Calculated properties

Sr3Ca2Au2 (space group C2/m) | DFT (r2SCAN) | mean Bader charge on strontium atoms: 1.09 e | mean Bader charge on calcium atoms: 0.96 e | mean Bader charge on gold atoms: -2.59 e
Cs2Tl3AgF12 (space group R-3m) | DFT (r2SCAN) | mean Bader charge on cesium atoms: 0.95 e | mean Bader charge on thallium atoms: 1.93 e | mean Bader charge on silver atoms: 0.81 e | mean Bader charge on fluorine atoms: -0.71 e
Ni5SnSi (space group P4/mmm) | DFT (r2SCAN) | electronic density of states N(E_F) with SO coupling: 0.18 per eV per atom
Ca2AgF6 (space group P42/mnm) | DFT (r2SCAN) | maximum local spin magnetic moment μ_spin within a sphere: 0.60 μ_B | E(best non-AM order) − E(best AM order): -3.1 meV per magnetic atom